Simulation summary

## InGaZnO4 in R3m
SevenNet-l3i5 (machine-learned potential) results
formation energy from the elements: -1.64 eV per atom

## tetragonal LaAu2Si2 in I4/mmm, no. 139
r²SCAN results
computed energy gap: 0.00 eV

## cubic Al2Ru in Fm-3m, no. 225, (110) face, 8.2 Å thick
optB88-vdW results
vacuum work function: 4.67 eV

## MoAlB MAB phase
GGA-PBE results
average DOS within approximately ±0.2 eV of the Fermi level: 0.229 states/eV per atom